First-principles data

GGA-PBEsol run on B2BaGeO6 (space group #148) finished: atomic volume = 11.7 Å³ per atom
vdW-DF-cx run on Cd3Mg2S4Te (space group R3m) finished: computed band gap E_g = 0.63 eV
GGA-PBEsol run on ordered Hf0.5Zr0.5O2 (space group #119), +0.75% biaxial strain in the (001) plane finished: frequency of the lowest Γ-point optical mode (negative values denote imaginary frequencies) = 129.2 cm^-1, orientation-averaged phonon thermal conductivity at 300 K = 15.63 W m⁻¹ K⁻¹, in-plane (⊥ c) lattice thermal conductivity at 300 K = 19.48 W m⁻¹ K⁻¹, κ_L,c(300 K) = 7.946 W m⁻¹ K⁻¹, lattice thermal conductivity (κ_xx + κ_yy + κ_zz)/3 at 300 K with one isotope per element = 15.76 W m⁻¹ K⁻¹
PET-MAD-S 1.6 (machine-learned potential) run on AlN3Sc2 (space group #139), +1.5% uniaxial strain along [001] finished: frequency of the lowest Γ-point optical mode (negative values denote imaginary frequencies) = 112.7 cm^-1